Simulation summary

Within B3LYP-D4/C-PCM with no outer waters, aqueous [Bi(NH3)5(H2O)2]³⁺ (distorted pentagonal bipyramidal, singlet) is found to have a shortest bond length from Bi to ammonia of 2.399 Å, a longest bond length from Bi to ammonia of 2.546 Å, a distance from Bi to the nearest coordinated water oxygen of 2.813 angstrom and a longest Bi–OH2 bond length of 2.868 angstrom.